When dissociative electron capture by gaseous SbH2(NH2) to give SbH(NH2)⁻ and atomic hydrogen is calculated with B2GP-PLYP-D3(BJ)//ωB97X-D3(BJ) (remark: not checked against measurements), the 0 K thermochemical limit for the reaction is 1.63 eV.
When the decomposition of surface-bound CH2C(O)O to surface-bound CH2CO and oxygen adatom on Pt(111) is calculated with harmonic transition-state theory on r2SCAN+rVV10//rev-vdW-DF2 (remark: the same calculation in rev-vdW-DF2 missed its lab check on barriers), the log10 k_fwd (s⁻¹) at 200 °C is 2.4, the log10 k_fwd (s⁻¹) at 300 °C is 4.4, the log10 k_fwd (s⁻¹) at 400 °C is 5.7 and the base-10 logarithm of the per-site reverse rate constant in s⁻¹ at 300 °C and unit coverages is 4.4.
We ran ωB97M-V/SMD//B3LYP-D4 on the aqueous cleavage of the Si-O bond of SiF3-OPO(OH)2 (a cluster model of phosphosilicate glass) by water (helped by H3PO4) (1 M etchant, 3 more waters treated explicitly, associative channel) (remark: this method missed its lab check; the change with temperature is unreliable) and found that its activation free energy at 80 °C (largest rise from the reactants or any earlier minimum) is 25.0 kJ mol⁻¹, its log10(k_Eyring/s⁻¹) per bond at 80 °C with 1 mol/L etchant is 9.2, its activation free energy at 160 °C (largest rise from the reactants or any earlier minimum) is 35.5 kJ mol⁻¹ and its log10(k_Eyring/s⁻¹) per bond at 160 °C with 1 mol/L etchant is 8.7.
We ran transition-state theory on optB88-vdW//r2SCAN+rVV10 on triethylaluminium adsorbed on a full inhibitor layer of (dimethylamino)trimethylsilane (bound by SiMe3(NMe2) → SiC5H14N* + ½ H2; 2.0 per nm²) on bare W(110) surface (supercell area of 1.48 nm²) (remark: not checked against measurements; with estimated vibrations) and found that its Ea(molecular desorption, 250 °C) in the Arrhenius rate law is 0.65 eV, its decadic logarithm of the molecular desorption rate constant in s⁻¹ at 150 °C is 9.7, its decadic logarithm of the molecular desorption rate constant in s⁻¹ at 250 °C is 11.2 and its decadic logarithm of the molecular desorption rate constant in s⁻¹ at 350 °C is 12.2.